First-principles data

Task: estimate the r2SCAN result for the (100) MnCo5Zn2 surface [I4/mmm, #139] (8.0 Å thick layer).
Answer: calculated band gap 0.00 eV

Task: estimate the HSE12 result for the (001) Mg2Pd4Sn3 surface [C2/m, #12] (9.1 Å thick layer).
Answer: calculated band gap 0.00 eV

Q: What does HISS give for the (100) Ca2Pd2Cu surface [Immm, #71] (4.2 Å thick layer)?
A: The calculated band gap is 0.00 eV.

Task: estimate the HSE06 result for the (110) surface of Y3ScAl4 [P4/mmm] (12.4 Å film).
Answer: calculated band gap 0.00 eV

Task: estimate the r2SCAN+SOC result for Hf2ZrN [Cmmm].
Answer: calculated band gap 0.00 eV

Task: estimate the HSE06 result for Fe6Ga2Al [C2/m].
Answer: calculated band gap 0.00 eV

Q: What does HISS give for the (010) Nb3Mo2Ru surface [Cmmm, #65] (20.2 Å thick layer)?
A: The calculated band gap is 0.00 eV.

Q: What does r2SCAN give for the (001) MnFeB3 surface [Cmcm, #63] (5.9 Å thick layer)?
A: The calculated band gap is 0.00 eV.